* CrIr5 (P4/mmm), (110) surface, 3.8 Å film: EV93 density of states within about 0.2 eV of the Fermi energy 1.855 states/eV per atom
* GaNi8Pt2 (C2/m, #12), (1 1 0)-oriented surface, 3.5 Å thick film: PBEsol density of states within about 0.2 eV of the Fermi energy 1.668 states/eV per atom, spin polarization around the Fermi energy -69.38 %, max. atomic spin moment m_s 0.728 Bohr magnetons
* PdFeOTe (P4/nmm), (101) surface, 7.0 Å film: PBEsol density of states within about 0.2 eV of the Fermi energy 0.808 states/eV per atom, spin polarization around the Fermi energy -44.97 %, max. atomic spin moment m_s 3.148 Bohr magnetons
* Y5Ag (P4/mmm), (110) surface, 7.5 Å film: r2SCAN density of states within about 0.2 eV of the Fermi energy 1.776 states/eV per atom
* AgPt2Ru3 (Cm, #8), (0 1 0)-oriented surface, 8.1 Å thick film: HSE06 density of states within about 0.2 eV of the Fermi energy 0.805 states/eV per atom
* Zr3NbPd2 (P4/mmm), (101) surface, 12.7 Å film: r2SCAN density of states within about 0.2 eV of the Fermi energy 1.069 states/eV per atom
* SnSc2N (R-3m, #166): r2SCAN+D3(BJ) density of states within about 0.2 eV of the Fermi energy 0.269 states/eV per atom, Fermi velocity averaged over the Fermi surface 5.774 10⁵ m/s
* SnNi2Zr (P6_3/mmc, #194), (10-10)-oriented surface, 11.0 Å thick film: LDA density of states within about 0.2 eV of the Fermi energy 0.802 states/eV per atom
* Ga3NiLa (I-4m2, #119), (1 0 0)-oriented surface, 6.3 Å thick film: HSE06 (remark: doubtful) density of states within about 0.2 eV of the Fermi energy 0.461 states/eV per atom
* ScY4S4 (I4/m, #87): vdW-DF-cx density of states within about 0.2 eV of the Fermi energy 0.639 states/eV per atom
* Cu3YP2 (C2/m, #12), (0 0 1)-oriented surface, 12.7 Å thick film: HSE06 density of states within about 0.2 eV of the Fermi energy 0.139 states/eV per atom
* Pt2Co (I4/mmm, #139): HISS density of states within about 0.2 eV of the Fermi energy 0.306 states/eV per atom, spin polarization around the Fermi energy -11.71 %, max. atomic spin moment m_s 2.471 Bohr magnetons
* PdRhSrP2 (I-4m2, #119), (1 0 0)-oriented surface, 6.2 Å thick film: r2SCAN density of states within about 0.2 eV of the Fermi energy 0.509 states/eV per atom
* ordered W0.75Mo0.25C (P-6m2, #187), (11-20)-oriented surface, 7.2 Å thick film: r2SCAN (remark: doubtful) density of states within about 0.2 eV of the Fermi energy 0.350 states/eV per atom
* HfPd2Au (P4/mmm), (110) surface, 9.7 Å film: r2SCAN+SOC density of states within about 0.2 eV of the Fermi energy 0.400 states/eV per atom
* IrRuBaGe2 (I-4m2, #119): BLYP density of states within about 0.2 eV of the Fermi energy 0.408 states/eV per atom
* GaTi6N (R-3, #148): mBEEF density of states within about 0.2 eV of the Fermi energy 0.837 states/eV per atom
* PdBaSi3 (I4mm, #107), (1 0 0)-oriented surface, 6.6 Å thick film: AM05 density of states within about 0.2 eV of the Fermi energy 0.561 states/eV per atom
* Au2SbTe (R-3m, #166), (11-20)-oriented surface, 8.1 Å thick film: r2SCAN (remark: doubtful) density of states within about 0.2 eV of the Fermi energy 0.504 states/eV per atom
* AgAu (Imma, #74), (0 0 1)-oriented surface, 14.2 Å thick film: r2SCAN density of states within about 0.2 eV of the Fermi energy 0.288 states/eV per atom
* Cu2AuSiS4 (I-42m, #121): PBEsol density of states within about 0.2 eV of the Fermi energy 0.650 states/eV per atom, VRH shear modulus G 27.52 GPa, aggregate Young's modulus Y (VRH) 75.16 GPa, elastic constant C11 117.4 GPa, elastic constant C12 90.39 GPa, elastic constant C13 78.79 GPa
* VTiC (I-42d, #122), (1 1 0)-oriented surface, 4.8 Å thick film: WC (remark: doubtful: the cells may be in different spin or electronic states, so their differences needn't come from the stated change) density of states within about 0.2 eV of the Fermi energy 1.046 states/eV per atom
* Mo4V (C2/m, #12), (0 1 0)-oriented surface, 8.7 Å thick film: r2SCAN+SOC density of states within about 0.2 eV of the Fermi energy 0.800 states/eV per atom
* Au2Ti2C (R-3m, #166), (10-11)-oriented surface, 10.5 Å thick film: r2SCAN density of states within about 0.2 eV of the Fermi energy 0.522 states/eV per atom
* PdNi5 (P-6m2), (11-20) surface, 7.6 Å film: PBEsol density of states within about 0.2 eV of the Fermi energy 1.645 states/eV per atom, spin polarization around the Fermi energy -78.88 %, max. atomic spin moment m_s 0.840 Bohr magnetons
* TiSi2-type TiGe2, (0 0 1)-oriented surface, 10.9 Å thick film: r2SCAN density of states within about 0.2 eV of the Fermi energy 0.681 states/eV per atom
* PdAuSb2, (10-10) film, about 15 Å thick, with As for the outermost Sb: HSE06 density of states within about 0.2 eV of the Fermi energy 0.373 states/eV per atom
* CoSc2Si2 (P4/mbm, #127), (1 0 0)-oriented surface, 15.2 Å thick film: HSE06 density of states within about 0.2 eV of the Fermi energy 0.498 states/eV per atom
* Ni2Pt2Co (R3m, #160): BEEF-vdW density of states within about 0.2 eV of the Fermi energy 1.312 states/eV per atom, spin polarization around the Fermi energy -67.02 %, max. atomic spin moment m_s 1.846 Bohr magnetons
* Mo2WNb (Immm, #71): HISS density of states within about 0.2 eV of the Fermi energy 0.320 states/eV per atom, Fermi velocity averaged over the Fermi surface 8.964 10⁵ m/s
* AlZr2N (R-3m, #166), (11-20)-oriented surface, 6.4 Å thick film: r2SCAN+rVV10 density of states within about 0.2 eV of the Fermi energy 0.552 states/eV per atom
* PdSe (R3m, #160), (11-20)-oriented surface, 15.9 Å thick film: r2SCAN density of states within about 0.2 eV of the Fermi energy 0.372 states/eV per atom